amorphous GaZnO_x (Ga/Zn = 1/2), Zn atom (neighbours O at 1.87, 1.96, 2.05 and 2.07 Å; nearest metal Ga at 2.89 Å; 2.5 Å from the defect) at interstitial H (charge +1; as a hydroxyl; nearest metals Zn at 2.5 Å, Zn at 2.5 Å, Zn at 2.5 Å, Zn at 2.8 Å and Zn at 2.8 Å); r²SCAN (remark: not checked against measurements; a learned potential made the glass; without the cell's charged background, about 0.2 eV higher per unit of positive charge; with the core hole its sign may differ); initial-state chemical shift of the Zn 1s binding energy from its mean in the defect-free film: 0.40 eV; initial-state contribution to the Zn 1s binding energy shift, referenced to the same atom with no defect present: 0.47 eV
amorphous GaZnO_x (Ga/Zn = 2/1), Zn atom (bonded to 5 O; to 4 O without the defect; 2.62 Å from the defect) (the lower in shift of 2 such) at interstitial H (charge +1; as a hydroxyl; nearest metals Ga at 2.3 Å, Zn at 2.6 Å, Zn at 2.6 Å, Ga at 3.0 Å and Zn at 3.3 Å); r²SCAN (remark: not checked against measurements; a learned potential made the glass; without the cell's charged background, about 0.2 eV higher per unit of positive charge; with the core hole its sign may differ); initial-state chemical shift of the Zn 1s binding energy from its mean in the defect-free film: 0.22 eV; initial-state contribution to the Zn 1s binding energy shift, referenced to the same atom with no defect present: 0.19 eV
amorphous InZnO_x (In/Zn = 1/3), Zn atom (bonded to 4 O; to 3 O without the defect; 2.40 Å from the defect) at interstitial H (charge -1; as a hydroxyl; nearest metals Zn at 2.3 Å, Zn at 2.4 Å, Zn at 2.4 Å, In at 2.7 Å and Zn at 2.8 Å); r²SCAN (remark: not checked against measurements; a learned potential made the glass; it may ionize in a larger cell; metals trap two of the electrons, and in HSE06 such forms are almost never as stable as charge +1; includes a lasting rearrangement of the glass; without the cell's charged background, about 0.2 eV higher per unit of positive charge; with the core hole its sign may differ); initial-state chemical shift of the Zn 1s binding energy from its mean in the defect-free film: 0.05 eV; initial-state contribution to the Zn 1s binding energy shift, referenced to the same atom with no defect present: -0.77 eV
amorphous Ga-Zn oxide (Ga:Zn = 1:5), Zn atom (bonded to 4 O; 3.64 Å from the defect) at an O vacancy holding two H (charge 0; as two H on metals; the missing O was bonded to 1 Ga and 3 Zn; nearest metals Ga at 1.8 Å, Zn at 2.0 Å, Zn at 2.7 Å, Zn at 2.8 Å and Zn at 3.1 Å); r²SCAN (remark: not checked against measurements; a learned potential made the glass; with the core hole its sign may differ); initial-state chemical shift of the Zn 1s binding energy from its mean in the defect-free film: 0.00 eV; initial-state contribution to the Zn 1s binding energy shift, referenced to the same atom with no defect present: 0.20 eV
amorphous InZnO_x (In/Zn = 1/5), Zn atom (bonded to 4 O; 3.82 Å from the defect) at an O vacancy (charge +2; the missing O was bonded to 2 In and 2 Zn; nearest metals In at 2.4 Å, In at 2.5 Å, Zn at 2.6 Å, Zn at 2.6 Å and Zn at 3.4 Å); r²SCAN (remark: not checked against measurements; a learned potential made the glass; without the cell's charged background, about 0.2 eV higher per unit of positive charge; with the core hole its sign may differ); initial-state chemical shift of the Zn 1s binding energy from its mean in the defect-free film: -0.19 eV; initial-state contribution to the Zn 1s binding energy shift, referenced to the same atom with no defect present: -0.04 eV
amorphous multicomponent oxide with In, Ga and Zn cations in a mole ratio of 1:1:4, Zn atom (neighbours O at 1.95, 2.00, 2.00 and 2.13 Å; H at 1.86 Å; nearest metal Zn at 2.95 Å; 1.86 Å from the defect) at interstitial H (charge -1; as H on metal; nearest metals Zn at 1.9 Å, In at 1.9 Å, Zn at 2.2 Å, Zn at 2.5 Å and Zn at 3.2 Å); r²SCAN (remark: not checked against measurements; a learned potential made the glass; usually not the lowest form at this charge; includes a lasting rearrangement of the glass; without the cell's charged background, about 0.2 eV higher per unit of positive charge; with the core hole its sign may differ); initial-state chemical shift of the Zn 1s binding energy from its mean in the defect-free film: -0.02 eV; initial-state contribution to the Zn 1s binding energy shift, referenced to the same atom with no defect present: 0.09 eV
amorphous In-Ga-Zn oxide (In:Ga:Zn = 1:2:1), Zn atom (bonded to 4 O; 3.30 Å from the defect) at an O vacancy (charge +2; the missing O was bonded to 2 Ga and 1 Zn; nearest metals Ga at 1.9 Å, Zn at 2.3 Å, Ga at 2.6 Å, Zn at 3.2 Å and Zn at 3.2 Å); r²SCAN (remark: not checked against measurements; a learned potential made the glass; without the cell's charged background, about 0.2 eV higher per unit of positive charge; with the core hole its sign may differ); initial-state chemical shift of the Zn 1s binding energy from its mean in the defect-free film: -0.04 eV; initial-state contribution to the Zn 1s binding energy shift, referenced to the same atom with no defect present: -0.47 eV
amorphous multicomponent oxide with In, Ga and Zn cations in a mole ratio of 1:3:2, Zn atom (bonded to 3 O; 3.14 Å from the defect) at an O vacancy holding one H (charge -1; as H on metal; the missing O was bonded to 2 In, 1 Ga and 1 Zn; nearest metals Ga at 2.1 Å, In at 2.2 Å, Zn at 2.2 Å, In at 2.4 Å and Zn at 3.2 Å); r²SCAN (remark: not checked against measurements; a learned potential made the glass; it may ionize in a larger cell; metals trap two of the electrons, and in HSE06 such forms are almost never as stable as charge +1; without the cell's charged background, about 0.2 eV higher per unit of positive charge; with the core hole its sign may differ); initial-state chemical shift of the Zn 1s binding energy from its mean in the defect-free film: 0.64 eV; initial-state contribution to the Zn 1s binding energy shift, referenced to the same atom with no defect present: -0.13 eV
amorphous multicomponent oxide with In, Ga and Zn cations in a mole ratio of 1:1:2, Zn atom (bonded to 4 O; 3.84 Å from the defect) at an O vacancy holding one H (charge -1; as H on metal; the missing O was bonded to 1 In, 1 Ga and 2 Zn; nearest metals In at 2.0 Å, Zn at 2.0 Å, Zn at 2.1 Å, Ga at 2.2 Å and Zn at 3.4 Å); r²SCAN (remark: not checked against measurements; a learned potential made the glass; metals trap two of the electrons, and in HSE06 such forms are almost never as stable as charge +1; without the cell's charged background, about 0.2 eV higher per unit of positive charge; with the core hole its sign may differ); initial-state chemical shift of the Zn 1s binding energy from its mean in the defect-free film: -0.07 eV; initial-state contribution to the Zn 1s binding energy shift, referenced to the same atom with no defect present: 0.02 eV
amorphous multicomponent oxide with In, Ga and Zn cations in a mole ratio of 2:1:3, Zn atom (bonded to 5 O; 2.98 Å from the defect) at interstitial H (charge -1; as H on metal; nearest metals Zn at 1.7 Å, Ga at 1.8 Å, In at 2.6 Å, Ga at 3.0 Å and Zn at 3.0 Å); r²SCAN (remark: not checked against measurements; a learned potential made the glass; usually not the lowest form at this charge; without the cell's charged background, about 0.2 eV higher per unit of positive charge; with the core hole its sign may differ); initial-state chemical shift of the Zn 1s binding energy from its mean in the defect-free film: -0.23 eV; initial-state contribution to the Zn 1s binding energy shift, referenced to the same atom with no defect present: 0.00 eV
amorphous In-Ga-Zn oxide (In:Ga:Zn = 3:1:1), Zn atom (neighbours O at 1.89, 1.95 and 1.99 Å; H at 1.76 Å; nearest metal Zn at 2.77 Å; 1.76 Å from the defect) at an O vacancy with one H 3.6 Å away (charge -1; as H on metal; the missing O was bonded to 2 In and 1 Zn; the metals nearest to the vacant site are In at 1.6 Å, In at 2.1 Å, In at 2.2 Å, Zn at 2.6 Å and Zn at 3.1 Å); r²SCAN (remark: not checked against measurements; a learned potential made the glass; it may ionize in a larger cell; metals trap two of the electrons, and in HSE06 such forms are almost never as stable as charge +1; without the cell's charged background, about 0.2 eV higher per unit of positive charge; with the core hole its sign may differ); initial-state chemical shift of the Zn 1s binding energy from its mean in the defect-free film: 1.11 eV; initial-state contribution to the Zn 1s binding energy shift, referenced to the same atom with no defect present: 0.94 eV
amorphous InZnO_x (In/Zn = 1/2), Zn atom (bonded to 3 O and 1 H; to 4 O without the defect; 1.88 Å from the defect) at interstitial H (charge -1; as H on metal; nearest metals Zn at 1.6 Å, Zn at 1.9 Å, In at 2.2 Å, Zn at 3.0 Å and In at 3.4 Å); r²SCAN (remark: not checked against measurements; a learned potential made the glass; usually not the lowest form at this charge; without the cell's charged background, about 0.2 eV higher per unit of positive charge; with the core hole its sign may differ); initial-state chemical shift of the Zn 1s binding energy from its mean in the defect-free film: 0.70 eV; initial-state contribution to the Zn 1s binding energy shift, referenced to the same atom with no defect present: 0.50 eV
amorphous In-Ga-Zn oxide (In:Ga:Zn = 10:1:1), Zn atom (bonded to 5 O; to 4 O without the defect; 3.51 Å from the defect) at an O vacancy holding one H (charge -1; as H on metal; the missing O was bonded to 2 In and 1 Ga; nearest metals In at 1.6 Å, In at 2.1 Å, Ga at 2.4 Å, Zn at 3.6 Å and In at 3.9 Å); r²SCAN (remark: not checked against measurements; a learned potential made the glass; it may ionize in a larger cell; metals trap two of the electrons, and in HSE06 such forms are almost never as stable as charge +1; without the cell's charged background, about 0.2 eV higher per unit of positive charge; with the core hole its sign may differ); initial-state chemical shift of the Zn 1s binding energy from its mean in the defect-free film: -0.32 eV; initial-state contribution to the Zn 1s binding energy shift, referenced to the same atom with no defect present: -0.36 eV
amorphous multicomponent oxide with In, Ga and Zn cations in a mole ratio of 5:1:6, Zn atom (bonded to 5 O; to 6 O without the defect; 2.47 Å from the defect) at an O vacancy (charge +2; the missing O was bonded to 2 In and 2 Zn; nearest metals In at 2.2 Å, Zn at 2.5 Å, Zn at 2.5 Å, Zn at 2.9 Å and Zn at 3.2 Å); r²SCAN (remark: not checked against measurements; a learned potential made the glass; includes a lasting rearrangement of the glass; without the cell's charged background, about 0.2 eV higher per unit of positive charge; with the core hole its sign may differ); initial-state chemical shift of the Zn 1s binding energy from its mean in the defect-free film: -0.14 eV; initial-state contribution to the Zn 1s binding energy shift, referenced to the same atom with no defect present: 0.10 eV
amorphous Ga-Zn oxide (Ga:Zn = 1:1), Zn atom (bonded to 4 O; 2.52 Å from the defect) at interstitial H (charge -1; as a hydroxyl; nearest metals Zn at 2.4 Å, Zn at 2.5 Å, Ga at 2.6 Å, Ga at 2.7 Å and Zn at 2.7 Å); r²SCAN (remark: not checked against measurements; a learned potential made the glass; metals trap two of the electrons; includes a lasting rearrangement of the glass; without the cell's charged background, about 0.2 eV higher per unit of positive charge; with the core hole its sign may differ); initial-state chemical shift of the Zn 1s binding energy from its mean in the defect-free film: -0.13 eV; initial-state contribution to the Zn 1s binding energy shift, referenced to the same atom with no defect present: -0.36 eV
amorphous multicomponent oxide with In, Ga and Zn cations in a mole ratio of 2:1:2, Zn atom (neighbours O at 1.88, 1.92, 2.00 and 2.06 Å; nearest metal Zn at 3.00 Å; 3.07 Å from the defect) at interstitial H (charge +1; as a hydroxyl; nearest metals Zn at 2.3 Å, Ga at 2.5 Å, Zn at 2.5 Å, In at 2.7 Å and Ga at 2.9 Å); r²SCAN (remark: not checked against measurements; a learned potential made the glass; without the cell's charged background, about 0.2 eV higher per unit of positive charge; with the core hole its sign may differ); initial-state chemical shift of the Zn 1s binding energy from its mean in the defect-free film: -0.01 eV; initial-state contribution to the Zn 1s binding energy shift, referenced to the same atom with no defect present: 0.38 eV